Calculated properties

GGA-PBEsol predicts that LiNa2H6 (P-62m, hexagonal) has a formation energy of 0.33 eV/atom.
GGA-PBE predicts that BaSrHf2O6 (P4/mmm) (+1.6% biaxial strain in the (001) plane) has a volume of 14.8 Å³/atom.
GGA-PBE gives NaScPBr (R3m, rhombohedral) an electron effective mass of 1.59 m_e.
GFN1-xTB (tight binding) predicts that SnSi4 (R-3m, rhombohedral) has a volume of 23.7 Å³/atom.